Calculated properties

Within r²SCAN, orthorhombic VMnIrNi (Pmmm, no. 47) (remark: doubtful) is found to have a volume of 12.8 Å³ per atom.